First-principles data

Calculations on Na3Mn2BiO6 (space group C2) (+0.75% biaxial strain in the (001) plane) with GGA-PBEsol yield an effective mass of electrons of 1.55 m0. With HSE, we obtain for LiNbIrIn (space group F-43m) an effective mass of electrons of 0.36 m0. With DFT-LDA, we obtain for Ba2Si3O8 (space group P21) (+1.5% biaxial strain in the (001) plane) an effective mass of electrons of 0.46 m0. With GGA-PBEsol, we obtain for monoclinic CaGe2O5 (+2.4% (100) biaxial strain) an effective mass of electrons of 0.32 m0. With GGA-PBEsol, we obtain for Hf2TiSiO8 (space group Cmm2) (-2% biaxial strain in the (001) plane) (remark: doubtful) an effective mass of electrons of 1.55 m0. With GLLB-SC, we obtain for Ba2TeSe2 (space group I4/mmm) an effective mass of electrons of 0.39 m0. With HSE, we obtain for barium platinate (space group P6322) (remark: doubtful) an effective mass of electrons of 1.45 m0. Calculations on MgPtO3 (space group P6322) with HSE yield an effective mass of electrons of 1.13 m0.